Computed values

At the PBEsol on HSE06 geometries level, the complex formed by P incorporated on the Si sublattice and B incorporated on the Si sublattice in β-Si3N4 (P6_3/m, hexagonal) (charge -1, spin 1/2, about C1 symmetry, nucleus: Si with 4 N at 1.72 to 1.74 Å, 3.15 Å from the atom with the most spin) (remark: this charge is never the stable one; the isotropic part lacks core polarization) shows an isotropic part of the ²⁹Si hyperfine tensor of -99.1 MHz and an anisotropic ²⁹Si hyperfine constant b (A∥ = a + 2b) of -4.84 MHz.

At the B3LYP-D4/C-PCM level, water-induced Ge–H bond scission in the Ge(GeH3)2(OH)–H cluster model of Ge in aqueous media (microsolvated by 3 additional waters, in pure water, direct adduct-free channel) (remark: this method missed its lab check; ωB97M-V's barriers for Ge and SiGe are far above those from measured etch rates) shows a Gibbs free energy increase at 25 °C between the two points that define the ωB97M-V barrier of 161.6 kJ mol⁻¹.

According to rev-vdW-DF2, CCHCCHC(ads) → CCHC(ads) + CHC(ads) on Ni(111) (remark: not checked against measurements) has a reaction energy for separately adsorbed reactants and products of 0.48 eV.

At the r2SCAN on r2SCAN+rVV10 geometries level, the adsorbed product of the step O-H* + AlEt3 → O-AlEt2* + C2H6 on hydroxylated α-cristobalite SiO2(101) (single silanols, 4.9 OH/nm²) (coverage = 0.61/nm2) (remark: the product may have lower forms) shows an E_vac(with adsorbate) − E_vac(without adsorbate) of 0.06 eV.

At the rev-vdW-DF2 level, the band of the antisymmetric Si-H stretch of SiH3 bonded to Si (one mode per cell) at the reacting site after the step SiH3Cl(g) → SiH3* + Cl* (at two bonded surface atoms (bare Si and bare Si)) on otherwise hydrogen-terminated Si(110) surface (supercell cross-section 1.3 nm²) (remark: the product may have lower forms) shows an average length of the stretching bonds of 1.497 Å.

At the r2SCAN on HSE06 geometries level, the complex formed by the H interstitial and F incorporated on the O sublattice in ZrHfO4 (Pc, monoclinic) (polar orthorhombic phase, Hf and Zr in alternate (001) planes, charge -1, spin 1/2, on the O site with 1 Hf and 2 Zr at a mean 2.11 Å, about C1 symmetry, nucleus: O with 2 Zr at 2.06 to 2.17 Å and 1 Hf at 2.11 Å, 3.71 Å from the atom with the most spin) (remark: this charge is never the stable one) shows an e²qQ/h for ¹⁷O of 1.39 MHz and a Voronoi spin population of the atom of 0.039 electrons.

At the LAK ΔSCF on r2SCAN geometries level, an O atom (neighbours Ga at 1.97 Å (which has 4 O), Ga at 1.99 Å (4 O), Zn at 2.11 Å (4 O), In at 2.30 Å (6 O); 2.21 Å from the defect) at an O vacancy (charge +2; the missing O was bonded to 1 In, 1 Ga and 1 Zn; nearest metals Ga at 2.1 Å, Zn at 2.1 Å, In at 2.3 Å, In at 3.7 Å and In at 3.8 Å) in amorphous phase of In-Ga-Zn-O with 2:1:1 cation stoichiometry (remark: not checked against measurements; a learned potential made the glass; without the cell's charged background, about 0.2 eV higher per unit of positive charge) shows a ΔE_B(O 1s) with respect to the pristine-film O average of 1.13 eV.

At the optB88-vdW//rev-vdW-DF2 level, the reaction HCN* → CN* + H* on Si-terminated TiSi(210) (axes b < c < a) (remark: the same calculation in rev-vdW-DF2 missed its lab check) shows a transition-state energy relative to the adsorbed reactant of 1.03 eV and an energy of the activated complex relative to the reactant in the gas phase of -0.70 eV.